First-principles data

Crystal	System	Functional	Stockholder (Hirshfeld) charge on Sn [e]	Stockholder (Hirshfeld) charge on O [e]	Stockholder (Hirshfeld) charge on H [e]	Hirshfeld spin population on the Sn atom	Hirshfeld spin population on the O atom	Hirshfeld spin population on the H atom
gaseous Sn(O)H	name: hydridooxotin	ωB97X-D3(BJ)	0.41	-0.31	-0.10	0.06	0.84	0.10